Calculated properties

Q: What does r2SCAN+rVV10 give for HfCl4 adsorbed on amorphous Al2O3 with 7.2 OH per nm² (coverage 0.90 per nm², intact) (remark: one small patch, and a learned potential made the glass; the surface is metastable, as it has a lower form; a bond of the surface opens)?
A: The minimum Cl-Al distance between adsorbate Cl and surface Al is 2.37 Å, the minimum Hf-O distance between adsorbate Hf and surface O is 2.19 Å, the shortest donor-H-to-acceptor distance in O-H···Cl hydrogen bonds from the surface is 2.20 Å and the largest change in d(Hf–Cl) from the free to the adsorbed molecule is 0.293 Å.

Task: estimate the RPBE result for Cl2/Al(111), clean surface (coverage 0.91 per nm², reacted: split into 2 × Cl (on Al), 1 Cl-Cl bond opened).
Answer: minimum Cl-Al distance between adsorbate Cl and surface Al 2.20 Å

Q: What does r2SCAN+rVV10 give for TMSCl on clean AlN(10-10) (not dissociated, surface concentration 1.08E14 cm-2) (remark: at best metastable, as a reacted form is lower in r2SCAN+rVV10)?
A: The minimum Cl-Al distance between adsorbate Cl and surface Al is 2.42 Å, the largest change in d(Si–Cl) from the free to the adsorbed molecule is 0.087 Å and the largest change in d(Si–C) from the free to the adsorbed molecule is -0.013 Å.

Q: What does rev-vdW-DF2 give for Al(CH3)2ClF on Al-terminated Al3Ta(110)?
A: The nearest surface Al distance from adsorbate Cl is 2.42 Å, the nearest surface Al distance from adsorbate F is 1.86 Å, the r_max(Al–C), adsorbate-internal bonds is 1.96 Å, the r(Al–Cl) within the adsorbate is 2.32 Å and the r(Al–F) within the adsorbate is 1.82 Å.

Q: What does rev-vdW-DF2 give for atomic Cl adsorbed on Al-terminated θ-CuAl2(001) precovered with 2.7 Al per nm² (1.46 nm² of surface per periodic cell)?
A: The nearest surface Al distance from adsorbate Cl is 2.14 Å.

Task: estimate the r2SCAN+rVV10 result for MoO2Cl2 adsorbate on a clean NiAl(110) substrate (not dissociated, surface concentration 1.08E14 cm-2).
Answer: minimum Cl-Al distance between adsorbate Cl and surface Al 2.34 Å, minimum Mo-Ni distance between adsorbate Mo and surface Ni 2.23 Å, minimum O-Al distance between adsorbate O and surface Al 1.85 Å, largest change in d(Mo–Cl) from the free to the adsorbed molecule 0.319 Å and largest change in d(Mo–O) from the free to the adsorbed molecule 0.138 Å

Q: What does rev-vdW-DF2 give for Al(CH3)2Cl2 on Al-terminated Al3Ti(110)?
A: The nearest surface Al distance from adsorbate Cl is 2.42 Å, the r(Al–C) within the adsorbate is 1.95 Å and the r(Al–Cl) within the adsorbate is 2.31 Å.

Task: estimate the rev-vdW-DF2 result for the Al(CH3CH(CH2)CH3)3Cl surface species on the Al-terminated (110) facet of γ-phase TiAl.
Answer: nearest surface Al distance from adsorbate Cl 2.34 Å, r_max(Al–C), adsorbate-internal bonds 2.04 Å, longest C–C bond in the adsorbed species 1.55 Å and r(Al–Cl) within the adsorbate 2.40 Å